Computed values

Within r2SCAN+rVV10 with HSE06 band edges, Br on Te's site in BiSbTe3 in P2/m (an ordered alloy, on the 1e site with 2 Sb + 4 Bi neighbours at a mean 3.23 Å, with the pure elements as reservoirs) (remark: an unsure finite-size correction; not checked against measurements) is found to have a formation energy ΔE_f with the Fermi level at the center of the bandgap of -0.55 eV and a stable charge state q at midgap E_F of 1 e. Within r2SCAN, an O atom (bonded to 3 Ga; 3.63 Å from the defect) at an O vacancy (charge +2; the missing O was bonded to 4 Ga; nearest metals Ga at 2.0 Å, Ga at 2.1 Å, Ga at 2.3 Å, Ga at 2.4 Å and Ga at 3.6 Å) in amorphous Ga-Zn-O with Ga:Zn = 5:1 (remark: such values missed their lab check; a learned potential made the glass) is found to have a nuclear quadrupole coupling constant C_Q of ¹⁷O of 5.59 MHz and an asymmetry parameter of the nuclear quadrupole interaction of 0.58. Within r2SCAN with HSE06 band edges, Cr_i in HZO in P-1 (alloy with ordered site occupancies) (remark: a lower state may be missing; an unsure finite-size correction) is found to have an E_ZPL (electron capture, initial charge +3) of 3.04 eV, a lattice relaxation energy for electron capture by the +3 charge state of 1.41 eV, an average phonon energy for electron capture in charge state +3 of 52 meV, a Huang–Rhys factor S (lower bound, electron capture, q = +3) of 26.9, a classical barrier for nonradiative electron capture in the +3 charge state of 0.47 eV and a luminescence band width at 300 K for capture of an electron by the defect with charge +3 of 0.73 eV. the reaction NiCp2* → Ni(Cp)* + (Cp)* on Ni/Si-terminated NiSi(111) precovered with 7.8 Ni per nm² (1.54 nm² surface supercell) was studied in harmonic transition-state theory on rev-vdW-DF2 (remark: this method missed its lab check on clean surfaces' barriers; an adsorbate's ring lies on the surface, and has nearly left its metal; may be too fast, as any rise to the separated fragments isn't counted), where its log₁₀ of the forward rate constant k_f (s⁻¹) at 200 °C equals 12.5, its log₁₀ of the forward rate constant k_f (s⁻¹) at 300 °C equals 12.6 and its log₁₀ of the forward rate constant k_f (s⁻¹) at 400 °C equals 12.6. Within harmonic transition-state theory on rev-vdW-DF2, PH3* → PH2* + H* on Al/Cu-terminated η2-CuAl(001) (axes b < c < a) (remark: this method missed its lab check on barriers) is found to have a log₁₀ of the forward rate constant k_f (s⁻¹) at 200 °C of 8.0, a log₁₀ of the forward rate constant k_f (s⁻¹) at 300 °C of 8.8, a log₁₀ of the forward rate constant k_f (s⁻¹) at 400 °C of 9.3, a log10 k_b (s⁻¹ per site, unit coverages) at 300 °C of 2.4 and a log10 γ at 300 °C, γ = reaction probability per gas-surface collision of -1.0. Within r2SCAN, an In atom (with a share of the trapped electrons; neighbours O at 2.18, 2.18 and 2.45 Å; nearest metal Zn at 2.77 Å; 3.02 Å from the defect) at interstitial H (charge -1; as a hydroxyl; nearest metals Zn at 2.3 Å, Ga at 2.5 Å, In at 2.7 Å, In at 3.0 Å and Ga at 3.1 Å) in amorphous In-Ga-Zn oxide (In:Ga:Zn = 2:3:1) (remark: such values missed their lab check, which had only other elements; a learned potential made the glass; it may ionize in a larger cell; metals trap two of the electrons, and in HSE06 such forms are almost never as stable as charge +1; includes a lasting rearrangement of the glass) is found to have a ¹¹⁵In nuclear quadrupole coupling constant (C_Q) of 278 MHz and an asymmetry parameter of the nuclear quadrupole interaction of 0.59. Within r2SCAN+rVV10 with HSE06 band edges, Br_Sb in gallium antimonide (remark: an unsure finite-size correction) is found to have a zero-phonon line for hole capture in charge state +1 of 0.47 eV, a Franck-Condon shift d_FC for capture of a hole by a center of charge +1 of 0.15 eV, an average vibrational quantum for hole capture by a center of charge +1 of 18 meV, a S (Huang–Rhys, lower bound) for h⁺ capture at q = +1 of 8.6, a classical barrier for nonradiative hole capture in charge state +1 of 0.17 eV and a full width at half maximum of the emission band at 300 K for hole capture at charge +1 of 0.21 eV. Within DD-r2SCAN, Va_C-Va_C in carbon in Fd-3m (M_tot = 1 μ_B at q = +1, M_tot = 2 μ_B at q = 0) (remark: the spin is unsure; such values missed their lab check) is found to have a vertical PL energy, conduction band electron captured by the defect at q = +1 of 4.60 eV, a vertical optical transition energy for electron ionization at q = 0 of 4.81 eV, an E_em for hole capture at q = 0 (vertical, if radiative) of 0.78 eV and a vertical photoionization energy for hole emission from charge state +1 of 0.99 eV. Pt_In in indium phosphide (M_tot = 2 μ_B at q = +1, M_tot = 3 μ_B at q = 0) was studied in DD-r2SCAN (remark: the spin is unsure), where its ΔQ (+1/0) equals 2.08 amu^½ Å and its largest single-atom relaxation between charge states +1 and 0 equals 0.09 Å. An ordered monolayer of the thiol C12H26S (R-SH → RS* + ½ H2, R = dodecyl) on bare Al(111) (3.63 molecules per nm², 1 per cell) was studied in optB88-vdW on rev-vdW-DF2 geometries (remark: not checked against measurements; noisy by about 0.05 eV), where its work function Φ of the uncoated substrate equals 4.23 eV. Within rev-vdW-DF2, the reaction Co(tmeda)Cl2* → Co(tmeda)Cl* + Cl* on Co/Si-terminated CoSi(100) precovered with 10.2 H per nm² (1.56 nm² cell, tmeda: tetramethylethylenediamine) (remark: this method missed its lab check on clean surfaces' barriers; the clean surface was searched harder than the layer; it binds differently on the clean surface) is found to have a coverage-induced shift of the transition-state energy from its clean-surface value, both relative to the gas phase of 2.20 eV. Within TASK on r2SCAN geometries, GaAs (space group F-43m) doped with 3.4×10²⁰ cm⁻³ B occupying 1.56% of the Ga sublattice (neutral dopants in a periodic supercell, undoped r2SCAN lattice parameters, without SOC) (remark: not checked against measurements) is found to have a valence-band shift ΔE_v relative to the undoped crystal, aligned at the host cores of 0.002 eV, a band-unfolding weight of the VBM state of 99 %, a fraction of the valence band edge state on boron of 0.2 %, a doping-induced conduction band edge shift (aligned at the host cores) of -0.080 eV, a spectral weight retained by the conduction band edge of 89 % and a boron character of the conduction band edge of 2.6 %.